Simulation summary

According to r2SCAN+rVV10, RhTlRbCl6 (P312) has a mean atomic volume of 31 Å³ per atom. At the r2SCAN+rVV10 level, HfPbNa2Cl8 (P2/m) shows an electron effective mass m_n* (density of states) of 5.6 m_0, a 300 K effective density of conduction-band states N_C of 3.3e+20 per cm³, a ΔE to next CB of 0.17 eV, a m_h* of 0.80 m_0, a m_h* (DOS) of 2.5 m_0 and a hole effective density of states (Nv) at 300 K of 9.9e+19 per cm³. According to DFT-r2SCAN, ZrTh2B6C3 (P6/mmm) has a B 2p orbital occupancy per atom of 2.4, a mean energy of the filled boron 2p states measured from the Fermi level of -4.97 eV, a C 2p orbital occupancy per atom of 3.2 and a mean energy of the filled carbon 2p states measured from the Fermi level of -4.83 eV. According to DFT-r2SCAN, AlGa3Cu4Sr2 (P-4m2) has an Al 3p orbital occupancy per atom of 2.5 and a mean energy of the filled aluminum 3p states measured from the Fermi level of -2.62 eV. At the DFT-r2SCAN level, LuNiB4 (Pbam) shows a Lu 5d orbital occupancy per atom of 2.2, a mean energy of the filled lutetium 5d states measured from the Fermi level of -4.76 eV, a Lu 4f orbital occupancy per atom of 14, a mean energy of the filled lutetium 4f states measured from the Fermi level of -4.50 eV, a Ni 3d orbital occupancy per atom of 8.6 and a mean energy of the filled nickel 3d states measured from the Fermi level of -2.96 eV. At the DFT-r2SCAN level, CoFe4Ta (F-43m) shows an electronic DOS at the Fermi energy of 1.13 per eV per atom. According to r2SCAN+rVV10, RaAsF (Cmcm) has an As 4s orbital occupancy per atom of 1.8, a mean energy of the filled arsenic 4s states measured from the Fermi level of -10.47 eV, an As 4p orbital occupancy per atom of 3.8, a mean energy of the filled arsenic 4p states measured from the Fermi level of -2.38 eV, a F 2p orbital occupancy per atom of 5.8 and a mean energy of the filled fluorine 2p states measured from the Fermi level of -5.49 eV. According to DFT-r2SCAN, ScNb2C3 (Pnma) has a reflectivity at 450 nm of 43 %, a reflectivity at 550 nm of 41 %, a reflectivity at 633 nm of 41 % and a reflectivity at 650 nm of 41 %. According to DFT-r2SCAN, Ru2Lu3Ge3 (Cmcm) has an average interband contribution to Im(ε) in the 800–2500 nm range of 25. According to r2SCAN+U, Ni3Fe4(PO4)6 (P-1) has a modulus of elasticity in shear of 61.0 GPa, a Young's modulus of elasticity of 156 GPa, a negative ratio of transverse to axial strain of 0.28, a ρ_calc of 3.98 g/cm³, a B of 115 GPa and a Ranganathan–Ostoja-Starzewski anisotropy index of 0.39. According to DFT-r2SCAN, La2MgRh3Sn4 (P-4m2) has a Sn 5s orbital occupancy per atom of 1.4, a mean energy of the filled tin 5s states measured from the Fermi level of -7.69 eV, a Sn 5p orbital occupancy per atom of 2.8 and a mean energy of the filled tin 5p states measured from the Fermi level of -2.69 eV. At the DFT-r2SCAN level, FeMo4Ta5 (P4/mmm) shows a density of states at the Fermi energy including spin-orbit interaction of 0.52 per eV per atom. At the DFT-r2SCAN level, ZnCu3Ba2 (Fmmm) shows an interband contribution to ε_2 at 3 eV of 6.9 and an interband contribution to ε_2 at 5 eV of 2.7. According to DFT-r2SCAN, Pt5Ru3 (P4/mmm) has a total magnetic moment per atom of 0.1 μ_B/atom. At the DFT-r2SCAN level, AuFe4Zr5 (P4/mmm) shows a worst-axis ρ_0λ of 51.1 ×10⁻¹⁶ Ω m². According to DFT-r2SCAN, La4RuSn2 (C2/m) has a modulus of elasticity in shear of 19.8 GPa, a Young's modulus of elasticity of 52.9 GPa, a negative ratio of transverse to axial strain of 0.33, a ρ_calc of 6.86 g/cm³, a B of 51.6 GPa and a Ranganathan–Ostoja-Starzewski anisotropy index of 0.96.